Neutral V(Pb) (site 1 of 3) in Ti4Pb3SrO12 (space group Amm2) (40-atom cell, from the pure elements) was studied in SevenNet-0+D3(BJ) (machine-learned potential), where its formation energy equals 3.89 eV.
Within PBEsol, neutral Ge(Si) in Zn2SrGeSi (space group I4mm) (25-atom cell, from the pure elements) is found to have a formation energy of -0.11 eV.
Within MACE-MPA-0 (machine-learned potential), a neutral Au-on-Al antisite (next to 2 Al) in La3AuAl3 (space group C2/m) (42-atom cell, from the pure elements) is found to have a formation energy of -0.76 eV.
Neutral Pt(Hf) in PdPtHfSc (space group F-43m) (32-atom cell, from the pure elements) was studied in optB86b-vdW (remark: doubtful: it includes the strain energy of another functional's geometry), where its formation energy equals -0.84 eV.
Within SOGGA, neutral H(i) in ordered Cd0.25Zn0.75Te (space group P-4m2) (32-atom cell, from the pure elements) (remark: doubtful: it includes the strain energy of another functional's geometry) is found to have a formation energy of 1.61 eV.
Within HSE06, neutral V(Ni) in Ni4Hf3Si4 (space group Immm) (33-atom cell, from the pure elements) (remark: doubtful: it includes the strain energy of another functional's geometry) is found to have a formation energy of 2.23 eV.
Neutral As(In) (site 4 of 7) in In7PAs4Sb2 (space group P1) (28-atom cell, from the pure elements) was studied in HSE06 (remark: doubtful: it includes the strain energy of another functional's geometry), where its formation energy equals 1.99 eV.
Neutral V(F) (2-fold site) in Bi2FeF8 (space group C2/m) (33-atom cell, from the pure elements) was studied in r2SCAN+rVV10 (remark: doubtful: it includes the strain energy of another functional's geometry), where its formation energy equals 4.88 eV.
Neutral V(Ir) (13-fold site) in Ir3Ge (space group I4/mcm) (32-atom cell, Ir-rich) was studied in r2SCAN, where its formation energy equals 1.33 eV.
Within HSE06, neutral V(P) in Co2LaBP (space group I4mm) (25-atom cell, from the pure elements) (remark: doubtful: it includes the strain energy of another functional's geometry) is found to have a formation energy of 4.06 eV.
Within PET-OMat-S (machine-learned potential), neutral N(i) in ScSbTe (space group I4/mmm) (30-atom cell, from the pure elements) is found to have a formation energy of 1.24 eV.
Neutral Sb(Ga) (site 5 of 5) in Ga5InP3Sb3 (space group P1) (24-atom cell, from the pure elements) was studied in TPSS (remark: doubtful: it includes the strain energy of another functional's geometry), where its formation energy equals 1.97 eV.
Neutral V(Ga) (next to 2 As and 2 P) in Ga2InPAs2 (space group Cm) (36-atom cell, from the pure elements) was studied in r2SCAN, where its formation energy equals 4.13 eV.
Within LDA, neutral V(N) (site 1 of 2) in Ti5ScN6 (space group C2/m) (36-atom cell, from the pure elements) (remark: doubtful: it includes the strain energy of another functional's geometry) is found to have a formation energy of 3.54 eV.
Neutral V(Mg) in Ga2Cu2ScMg (space group P-3m1) (36-atom cell, from the pure elements) was studied in SevenNet-l3i5 (machine-learned potential), where its formation energy equals 1.47 eV.
Neutral V(Al) (site 1 of 2) in Al2MgSe4 (space group I-4) (35-atom cell, from the pure elements) was studied in r2SCAN+rVV10 (remark: doubtful: it includes the strain energy of another functional's geometry), where its formation energy equals 5.70 eV.